Relaxed structures from a DFT study of C on Ga's site at the As core of the Lomer edge dislocation in GaAs (F-43m)

They can include metastable forms and reference structures, such as a clean host or a free molecule. Learned potentials proposed many of the starting structures, and made any amorphous part.

The host after the guest has left (280 As and 280 Ga atoms), relaxed in r2SCAN:
560
Lattice="19.9079 -20.1493 -2.0116 19.9108 20.1493 1.9971 0 0 16.0337" pbc="T T T"
Ga 19.971 -17.99 -0.003
As 22.06 -16.555 -0.008
As 18.192 -16.394 0.028
Ga 24.43 -12.28 -0.008
Ga 20.455 -12.215 -0.001
Ga 16.56 -12.105 0.003
Ga 12.633 -11.968 -0.004
As 26.506 -10.889 -0.01
As 22.464 -10.792 -0.006
As 10.612 -10.674 -0.006
As 14.638 -10.664 -0.003
As 18.544 -10.725 -0.003
Ga 8.619 -6.675 -0.004
Ga 12.585 -6.67 -0.005
Ga 16.485 -6.556 -0.005
Ga 20.356 -6.465 -0.008
Ga 24.359 -6.47 -0.009
Ga 28.422 -6.407 -0.011
Ga 32.53 -6.399 -0.012
As 10.599 -5.36 -0.004
As 6.711 -5.225 -0.003
As 14.489 -5.218 -0.005
As 18.341 -5.03 -0.007
As 22.304 -5.022 -0.008
As 26.328 -4.983 -0.01
As 34.647 -4.997 -0.012
As 30.461 -4.89 -0.011
Ga 9.376 -1.239 -0.004
Ga 11.811 -1.234 -0.004
Ga 32.565 -0.974 -0.012
Ga 5.521 -0.824 -0.001
Ga 15.661 -0.818 -0.007
Ga 1.482 -0.729 0
Ga 19.667 -0.739 -0.008
Ga 23.683 -0.705 -0.009
Ga 37.201 -0.686 -0.013
Ga 27.789 -0.533 -0.011
Ga 28.872 2.513 1.834
As 30.603 4.142 1.921
As 19.547 -19.394 1.995
Ga 22.265 -15.132 2
Ga 18.341 -15.02 2.041
As 24.35 -13.733 1.996
As 20.368 -13.624 2.014
As 16.518 -13.456 2.026
Ga 22.451 -9.352 1.999
Ga 26.484 -9.403 1.997
Ga 30.506 -9.415 1.995
Ga 10.606 -9.331 1.997
Ga 14.618 -9.321 2.002
Ga 18.529 -9.337 2.002
As 8.596 -8.018 2
As 12.612 -8.011 1.999
As 16.569 -7.922 2.001
As 20.468 -7.883 1.999
As 24.457 -7.925 1.997
As 28.489 -7.894 1.998
Ga 10.596 -4.028 2
Ga 6.824 -3.864 2
Ga 14.37 -3.857 1.999
Ga 18.144 -3.619 1.997
Ga 22.11 -3.594 1.998
Ga 26.183 -3.529 1.997
Ga 34.763 -3.544 1.982
Ga 30.354 -3.444 2.027
As 8.77 -2.511 2.001
As 12.42 -2.51 1.999
As 5.096 -2.216 2.003
As 16.094 -2.209 1.997
As 20.032 -2.145 1.996
As 24.033 -2.122 1.994
As 36.91 -2.1 1.993
As 28.153 -2.029 1.977
Ga 8.177 1.906 2.001
Ga 13.045 1.91 1.999
Ga 4.058 2.099 2.002
Ga 17.18 2.099 1.998
Ga 21.202 2.145 1.997
Ga 25.153 2.199 1.984
Ga 32.457 2.659 2.016
As 10.611 3.103 2
As 6.24 3.468 2.002
As 14.99 3.465 1.999
As 19.102 3.581 1.998
As 23.087 3.629 1.996
As 26.866 3.856 1.969
Ga 8.594 7.712 2.001
Ga 12.628 7.711 2
Ga 16.71 7.859 1.998
Ga 20.707 7.892 1.996
Ga 24.61 7.984 1.991
Ga 28.527 8.14 1.984
As 10.609 9.234 2
As 14.626 9.258 1.999
As 18.688 9.331 1.998
As 22.62 9.38 1.994
As 26.518 9.447 1.992
Ga 24.634 13.577 1.995
Ga 16.745 13.674 1.999
Ga 20.757 13.673 1.997
As 18.796 15.125 1.998
As 22.771 15.106 1.996
As 32.637 -2.155 2.085
Ga 36.061 2.415 2.086
As 34.365 4.074 2.062
Ga 30.568 5.488 3.925
Ga 19.946 -17.992 4.002
As 22.041 -16.56 4
As 18.08 -16.489 4.002
Ga 24.428 -12.281 4.002
Ga 20.454 -12.214 4.017
Ga 16.558 -12.093 4.024
Ga 12.611 -11.97 4.005
As 26.505 -10.89 4.001
As 22.463 -10.791 4.007
As 10.601 -10.668 4.005
As 14.624 -10.669 4.004
As 18.545 -10.719 4.013
Ga 8.617 -6.676 4.003
Ga 12.582 -6.669 4.003
Ga 16.483 -6.553 4.004
Ga 20.359 -6.46 4.001
Ga 24.363 -6.468 4.002
Ga 28.426 -6.414 4.014
Ga 32.549 -6.394 3.998
As 10.598 -5.36 4.004
As 6.711 -5.225 4.004
As 14.487 -5.218 4.003
As 18.342 -5.029 4.002
As 22.308 -5.021 4.001
As 26.336 -4.984 4.001
As 34.661 -4.98 4.001
As 30.467 -4.906 4.025
Ga 9.385 -1.238 4.004
Ga 11.82 -1.235 4.004
Ga 5.54 -0.824 4.007
Ga 15.67 -0.818 4.002
Ga 1.528 -0.74 4.008
Ga 19.689 -0.739 4
Ga 23.732 -0.699 3.997
Ga 37.302 -0.672 3.996
Ga 27.833 -0.635 3.995
Ga 33.198 -0.621 3.996
As 7.737 0.528 4.006
As 13.472 0.529 4.003
As 3.667 0.696 4.006
As 17.55 0.695 4.001
As 21.588 0.743 4
As 25.633 0.808 3.995
As 35.436 0.866 3.963
As 29.301 1.333 3.969
As 31.786 1.347 3.992
Ga 10.613 4.628 4.005
Ga 6.401 4.909 4.007
Ga 14.831 4.907 4.003
Ga 18.89 5.004 4.001
Ga 22.863 5.043 3.997
Ga 26.719 5.251 3.963
As 8.579 6.209 4.006
As 12.649 6.207 4.004
As 16.797 6.407 4.003
As 20.823 6.469 4.001
As 24.699 6.595 3.986
As 28.562 6.779 3.97
As 32.519 6.849 3.998
Ga 14.63 10.747 4.003
Ga 18.682 10.777 4.001
Ga 22.61 10.778 3.997
Ga 26.516 10.798 3.995
As 16.665 12.216 4.003
As 20.664 12.244 3.999
As 24.563 12.203 3.997
As 12.61 12.26 4.006
Ga 22.954 16.523 3.999
Ga 18.962 16.573 3.991
As 21.059 18.005 4
Ga 34.409 5.404 4.06
As 19.548 -19.398 6.005
Ga 18.293 -15.075 6.005
Ga 22.253 -15.135 6.004
As 20.332 -13.656 6.005
As 24.341 -13.738 6.003
As 16.48 -13.497 6.006
Ga 26.486 -9.406 6.008
Ga 10.597 -9.327 6.008
Ga 14.609 -9.322 6.007
Ga 18.534 -9.322 6.007
Ga 22.456 -9.346 6.005
As 8.59 -8.015 6.009
As 12.606 -8.01 6.007
As 16.563 -7.922 6.007
As 20.475 -7.875 6.006
As 24.463 -7.923 6.006
As 28.494 -7.9 6.013
Ga 10.603 -4.028 6.009
Ga 6.834 -3.866 6.01
Ga 14.375 -3.857 6.008
Ga 18.152 -3.617 6.005
Ga 22.126 -3.59 6.004
Ga 26.211 -3.526 6.002
Ga 34.821 -3.519 6.003
Ga 30.49 -3.374 6.004
As 8.778 -2.511 6.009
As 12.426 -2.51 6.008
As 5.109 -2.216 6.011
As 16.101 -2.209 6.006
As 20.043 -2.144 6.005
As 24.056 -2.117 6.003
As 36.979 -2.107 5.995
As 28.215 -2.032 6.005
As 32.82 -2.03 6.001
Ga 8.175 1.908 6.01
Ga 13.046 1.909 6.007
Ga 4.047 2.099 6.012
Ga 17.18 2.098 6.005
Ga 21.197 2.143 6.004
Ga 25.139 2.194 5.998
Ga 35.926 2.225 5.993
Ga 28.808 2.661 5.983
Ga 32.271 2.689 6.004
As 10.61 3.102 6.009
As 6.233 3.466 6.01
As 14.991 3.465 6.007
As 19.1 3.581 6.006
As 23.077 3.629 6.004
As 26.785 3.915 5.997
As 34.289 3.954 6.005
As 30.531 4.271 5.989
Ga 8.594 7.711 6.011
Ga 12.629 7.711 6.009
Ga 16.71 7.86 6.006
Ga 20.707 7.892 6.004
Ga 24.611 7.98 5.992
Ga 28.529 8.127 5.979
As 10.61 9.233 6.01
As 14.627 9.259 6.008
As 18.689 9.332 6.006
As 22.621 9.378 5.999
As 26.521 9.439 5.992
Ga 24.636 13.573 6.004
Ga 16.747 13.682 6.003
Ga 20.758 13.675 6
As 18.801 15.133 5.998
As 22.775 15.105 6.003
Ga 19.946 -17.992 8.008
As 22.041 -16.56 8.008
As 18.08 -16.489 8.008
Ga 24.425 -12.286 8.005
Ga 20.452 -12.216 7.994
Ga 16.558 -12.094 7.989
Ga 12.611 -11.97 8.011
As 26.502 -10.898 8.006
As 22.462 -10.794 8.001
As 10.6 -10.668 8.012
As 14.623 -10.67 8.009
As 18.544 -10.72 7.999
Ga 8.621 -6.677 8.016
Ga 12.585 -6.669 8.012
Ga 16.487 -6.553 8.01
Ga 20.365 -6.457 8.01
Ga 24.372 -6.464 8.008
Ga 28.453 -6.39 8.006
Ga 32.571 -6.386 8.005
As 10.601 -5.36 8.013
As 6.716 -5.226 8.014
As 14.49 -5.218 8.012
As 18.346 -5.028 8.009
As 22.317 -5.017 8.009
As 26.351 -4.978 8.007
As 34.686 -4.98 8.004
As 30.515 -4.867 8.005
Ga 9.388 -1.238 8.013
Ga 11.822 -1.236 8.013
Ga 5.543 -0.824 8.015
Ga 15.672 -0.819 8.01
Ga 1.532 -0.74 8.016
Ga 19.691 -0.74 8.01
Ga 23.732 -0.7 8.008
Ga 37.315 -0.688 8.003
Ga 27.824 -0.624 8.007
Ga 33.235 -0.618 8.005
As 7.739 0.528 8.014
As 13.474 0.529 8.011
As 3.668 0.695 8.016
As 17.552 0.695 8.009
As 21.588 0.743 8.009
As 25.628 0.812 8.009
As 35.43 0.835 8.003
As 29.294 1.338 8.006
As 31.779 1.344 8.005
Ga 10.612 4.627 8.013
Ga 6.396 4.908 8.014
Ga 14.831 4.906 8.011
Ga 18.888 5.004 8.01
Ga 22.858 5.043 8.009
Ga 26.69 5.284 8.007
Ga 34.377 5.324 8.004
Ga 30.533 5.566 8.006
As 8.576 6.206 8.013
As 12.649 6.207 8.012
As 16.795 6.408 8.011
As 20.818 6.471 8.01
As 24.676 6.616 8.008
As 28.522 6.821 8.007
As 32.531 6.843 8.005
Ga 10.607 10.734 8.015
Ga 14.636 10.749 8.012
Ga 18.684 10.78 8.009
Ga 22.614 10.774 8.006
Ga 26.524 10.781 8.007
As 16.67 12.22 8.009
As 20.669 12.245 8.006
As 24.571 12.194 8.006
As 12.62 12.262 8.015
Ga 22.972 16.519 8.009
Ga 18.999 16.56 8.008
As 21.085 18.001 8.009
As 19.547 -19.395 10.015
Ga 22.264 -15.133 10.009
Ga 18.34 -15.021 9.969
As 24.349 -13.736 10.011
As 20.367 -13.625 9.996
As 16.518 -13.456 9.988
Ga 22.451 -9.354 10.007
Ga 26.485 -9.407 10.004
Ga 10.607 -9.331 10.02
Ga 14.619 -9.321 10.011
Ga 18.53 -9.338 10.009
As 8.597 -8.018 10.02
As 12.613 -8.011 10.016
As 16.57 -7.922 10.013
As 20.469 -7.884 10.01
As 24.459 -7.928 10.007
As 28.493 -7.9 9.999
Ga 10.603 -4.028 10.017
Ga 6.833 -3.865 10.018
Ga 14.376 -3.857 10.016
Ga 18.152 -3.618 10.014
Ga 22.126 -3.59 10.014
Ga 26.211 -3.526 10.012
Ga 34.82 -3.519 10.006
Ga 30.49 -3.375 10.007
As 8.778 -2.511 10.016
As 12.426 -2.51 10.018
As 5.109 -2.216 10.019
As 16.101 -2.21 10.015
As 20.043 -2.145 10.014
As 24.056 -2.117 10.014
As 36.979 -2.107 10.011
As 28.215 -2.032 10.008
As 32.82 -2.03 10.008
Ga 8.175 1.908 10.019
Ga 13.046 1.909 10.015
Ga 4.047 2.099 10.02
Ga 17.18 2.098 10.014
Ga 21.197 2.143 10.014
Ga 25.139 2.194 10.019
Ga 35.926 2.225 10.012
Ga 28.808 2.661 10.03
Ga 32.271 2.689 10.006
As 10.611 3.102 10.017
As 6.233 3.466 10.019
As 14.991 3.465 10.016
As 19.1 3.581 10.014
As 23.077 3.629 10.014
As 26.785 3.915 10.017
As 34.289 3.954 10.004
As 30.531 4.271 10.022
Ga 8.594 7.709 10.017
Ga 12.631 7.71 10.016
Ga 16.712 7.861 10.015
Ga 20.706 7.894 10.014
Ga 24.61 7.982 10.024
Ga 28.528 8.128 10.034
As 10.612 9.23 10.017
As 14.628 9.259 10.016
As 18.689 9.335 10.015
As 22.62 9.382 10.017
As 26.52 9.441 10.023
Ga 24.642 13.57 10.01
Ga 16.759 13.678 10.016
Ga 20.767 13.67 10.013
As 18.815 15.125 10.014
As 22.783 15.102 10.012
Ga 34.408 5.404 11.949
Ga 19.971 -17.991 12.013
As 22.06 -16.556 12.017
As 18.191 -16.395 11.982
Ga 24.43 -12.281 12.013
Ga 20.455 -12.216 12.01
Ga 16.56 -12.105 12.01
Ga 12.634 -11.968 12.02
As 26.507 -10.89 12.012
As 22.464 -10.792 12.013
As 10.612 -10.673 12.023
As 14.638 -10.664 12.016
As 18.544 -10.725 12.015
Ga 8.62 -6.675 12.023
Ga 12.586 -6.67 12.02
Ga 16.486 -6.555 12.018
Ga 20.357 -6.466 12.015
Ga 24.361 -6.471 12.011
Ga 28.425 -6.414 11.997
Ga 32.548 -6.394 12.011
As 10.601 -5.36 12.022
As 6.713 -5.225 12.023
As 14.49 -5.218 12.02
As 18.343 -5.031 12.017
As 22.306 -5.024 12.014
As 26.334 -4.986 12.011
As 34.66 -4.98 12.008
As 30.466 -4.907 11.985
Ga 9.385 -1.238 12.021
Ga 11.82 -1.235 12.022
Ga 5.54 -0.824 12.024
Ga 15.67 -0.818 12.019
Ga 1.528 -0.74 12.024
Ga 19.689 -0.74 12.019
Ga 23.732 -0.699 12.02
Ga 37.302 -0.672 12.011
Ga 27.833 -0.635 12.018
Ga 33.197 -0.621 12.013
As 7.737 0.528 12.023
As 13.472 0.529 12.02
As 3.667 0.697 12.026
As 17.55 0.695 12.018
As 21.587 0.742 12.017
As 25.633 0.808 12.022
As 35.436 0.866 12.042
As 29.301 1.333 12.043
As 31.786 1.347 12.018
Ga 10.613 4.627 12.021
Ga 6.401 4.908 12.022
Ga 14.832 4.907 12.02
Ga 18.89 5.005 12.019
Ga 22.863 5.044 12.02
As 8.579 6.207 12.022
As 12.65 6.207 12.021
As 16.797 6.408 12.019
As 20.822 6.471 12.018
As 24.699 6.596 12.029
As 28.561 6.78 12.042
As 32.518 6.849 12.012
Ga 10.606 10.734 12.019
Ga 14.636 10.749 12.02
Ga 18.683 10.78 12.021
Ga 22.61 10.781 12.021
Ga 26.517 10.798 12.021
As 16.669 12.22 12.022
As 20.665 12.249 12.022
As 24.564 12.205 12.019
As 12.619 12.262 12.018
Ga 22.973 16.518 12.016
Ga 18.999 16.56 12.02
As 21.085 18.001 12.017
Ga 26.719 5.253 12.051
Ga 30.567 5.488 12.086
As 32.637 -2.155 13.925
Ga 36.061 2.414 13.92
As 34.365 4.074 13.947
As 19.483 -19.376 14.022
Ga 22.272 -15.13 14.021
Ga 18.34 -15.021 14.022
As 24.354 -13.731 14.02
As 20.37 -13.626 14.022
As 16.511 -13.468 14.023
Ga 22.451 -9.353 14.019
Ga 26.484 -9.404 14.017
Ga 30.506 -9.415 14.016
Ga 10.609 -9.329 14.025
Ga 14.621 -9.323 14.024
Ga 18.53 -9.339 14.022
As 8.597 -8.018 14.027
As 12.615 -8.011 14.025
As 16.571 -7.922 14.023
As 20.469 -7.884 14.021
As 24.457 -7.926 14.018
As 28.489 -7.894 14.014
Ga 10.597 -4.028 14.026
Ga 6.825 -3.864 14.027
Ga 14.37 -3.858 14.025
Ga 18.144 -3.62 14.021
Ga 22.11 -3.596 14.018
Ga 26.182 -3.53 14.015
Ga 34.763 -3.544 14.027
Ga 30.354 -3.445 13.983
As 8.771 -2.512 14.024
As 12.421 -2.51 14.027
As 5.096 -2.215 14.027
As 16.095 -2.21 14.023
As 20.032 -2.146 14.023
As 24.032 -2.123 14.021
As 36.909 -2.099 14.014
As 28.152 -2.03 14.036
Ga 8.177 1.906 14.028
Ga 13.045 1.91 14.023
Ga 4.058 2.099 14.03
Ga 17.18 2.099 14.021
Ga 21.202 2.146 14.02
Ga 25.153 2.2 14.032
Ga 32.457 2.659 13.994
As 10.611 3.102 14.026
As 6.24 3.467 14.028
As 14.991 3.465 14.024
As 19.102 3.581 14.022
As 23.086 3.63 14.021
As 26.867 3.856 14.044
Ga 8.595 7.712 14.025
Ga 12.63 7.711 14.024
Ga 16.711 7.86 14.024
Ga 20.707 7.892 14.023
Ga 24.61 7.985 14.025
Ga 28.527 8.14 14.029
As 10.611 9.233 14.024
As 14.627 9.259 14.024
As 18.689 9.332 14.024
As 22.62 9.381 14.023
As 26.518 9.447 14.023
Ga 24.634 13.578 14.022
Ga 16.747 13.682 14.028
Ga 20.756 13.678 14.029
As 18.8 15.135 14.031
As 22.773 15.109 14.024
As 30.603 4.142 14.09
Ga 28.872 2.513 14.179
As 7.726 0.528 16.032
As 13.466 0.529 16.028
As 3.644 0.699 16.033
As 17.537 0.696 16.026
As 21.559 0.742 16.025
As 25.563 0.789 16.024
As 29.564 1.072 16.023
As 35.611 1.227 16.02
As 33.093 1.341 16.022
Ga 10.614 4.628 16.03
Ga 6.404 4.91 16.031
Ga 14.832 4.906 16.028
Ga 18.891 5.004 16.027
Ga 22.866 5.043 16.026
Ga 26.711 5.254 16.024
Ga 34.416 5.357 16.021
Ga 30.577 5.538 16.023
As 8.581 6.21 16.03
As 12.65 6.207 16.029
As 16.797 6.407 16.028
As 20.824 6.468 16.026
As 24.698 6.6 16.024
As 28.552 6.789 16.023
As 32.551 6.851 16.022
Ga 14.63 10.747 16.029
Ga 18.682 10.777 16.028
Ga 22.61 10.779 16.026
Ga 26.517 10.799 16.024
As 16.665 12.216 16.028
As 20.664 12.245 16.028
As 24.563 12.205 16.025
As 12.61 12.26 16.027
Ga 22.954 16.526 16.029
Ga 18.961 16.574 16.039
As 21.058 18.007 16.028
